We ran LDA on BaAu2P4 in I4/mmm (remark: doubtful: it includes the strain energy of another functional's geometry) and found that its enthalpy of formation is -0.41 eV atom⁻¹.
We ran HSE06 on NbMoW₁₀ in P-1 and found that its enthalpy of formation is -0.03 eV atom⁻¹.
When Sn₃Pb₅O₁₂ in P1 is calculated with r2SCAN, the enthalpy of formation is -1.35 eV atom⁻¹.
When Ag₃AuS₂ in R-3m is calculated with PBEsol, the enthalpy of formation is 0.01 eV atom⁻¹.
We ran PET-OMat-S (machine-learned potential) on TiVMoIr in F-43m and found that its enthalpy of formation is -0.53 eV atom⁻¹.
When TiWCu2Ge4 in P4mm is calculated with AM05 (remark: doubtful: it includes the strain energy of another functional's geometry), the enthalpy of formation is -0.17 eV atom⁻¹.
When GeSi3C3Sn in R3m is calculated with PBEsol, the enthalpy of formation is 0.36 eV atom⁻¹.
When ScRh₃B₂ in P6/mmm is calculated with HSE06, the enthalpy of formation is -0.86 eV atom⁻¹.